First-principles data

Task: estimate the r²SCAN molecular dynamics result for the recoil ejection of AlF3 from the surface of fluorinated α-Al2O3(0001), with 15.3 bridging F per nm² (kick along the outward normal to the group AlF3 as a whole with ligands that it shared with its neighbours, which has 3 Al-O and 3 F-Al bonds to the surface and whose Al lies 0.84 Å below the highest atom, 1.37 nm² cell at 0 K) (remark: not checked against measurements).
Answer: estimated kinetic energy of outward center-of-mass motion of escaped AlF3 for a recoil of 6.933 eV 0.19 eV, estimated kinetic energy of outward center-of-mass motion of escaped AlF3 for a recoil of 8.001 eV 1.07 eV and estimated kinetic energy of outward center-of-mass motion of escaped AlF3 for a recoil of 13.04 eV 5.25 eV